HSE06 run on ordered Hg₀.₄Zn₀.₆Te (space group Cm) finished: formation energy from the elements = -0.48 eV atom⁻¹
HSE06 run on SrAg₂SeTe (space group P3m1) finished: formation energy from the elements = -0.96 eV atom⁻¹
PET-OMat-S (machine-learned potential) run on MgCd₂Se₃ (space group Imm2) finished: formation energy from the elements = -0.83 eV atom⁻¹
r²SCAN run on IrCoNiAl3 (space group Amm2) finished: formation energy from the elements = -0.75 eV atom⁻¹
PBEsol run on Hf₄Zr₂GaBi₂ (space group Amm2) finished: formation energy from the elements = -0.41 eV atom⁻¹
PBEsol run on CoCuO₃ (space group R3̄) finished: formation energy from the elements = -0.85 eV atom⁻¹
r2SCAN+rVV10 run on Sc₅Co₄Cu (space group P4/mmm) finished: formation energy from the elements = -0.26 eV atom⁻¹
LDA run on Na2LiCoH6 (space group P-3m1) (remark: doubtful: it includes the strain energy of another functional's geometry) finished: formation energy from the elements = -0.48 eV atom⁻¹
MACE-MPA-0 (machine-learned potential) run on Fe₂CoPd₃Ni₂ (space group R3m) finished: formation energy from the elements = 0.06 eV atom⁻¹
AM05 run on Rb₂CdNiF₆ (space group Fm3̄m) (remark: not the ground state; doubtful: it includes the strain energy of another functional's geometry) finished: formation energy from the elements = -2.22 eV atom⁻¹
HSE06 run on VTaC₂ (space group C2/m) (remark: doubtful: it includes the strain energy of another functional's geometry) finished: formation energy from the elements = -0.61 eV atom⁻¹
HSE06 run on GaB2P2Sb (space group P3m1) (remark: doubtful: it includes the strain energy of another functional's geometry) finished: formation energy from the elements = -0.01 eV atom⁻¹